First-principles data

When Be on Cu's site at the top of the slip by 1/6[11-2] on (111) in Cu in Fm-3m is calculated with PBEsol on r2SCAN geometries (remark: not checked against measurements), the segregation energy (on the site nearest the fault plane, negative if bound) is -0.020 eV.
When P substituting for one Zr atom at a depth of 1.1 Å in Si-terminated ZrSi2(021) (axes c < a < b, P relaxes off the site) is calculated with rev-vdW-DF2 (remark: this method missed its lab check on pure metals; a whole plane shifted sideways, so it may depend on the slab's size; metastable, as a structure with a displaced host atom lies lower; reference state: metastable, as a structure with a displaced host atom lies lower), the segregation energy (from the like site 4.6 Å deep, negative if this site is favored) is -0.87 eV.